DFT results

With r²SCAN0, we obtain for Y8BiSc7O24 (space group P-1) a magnetization M of 0.00 μ_B/atom.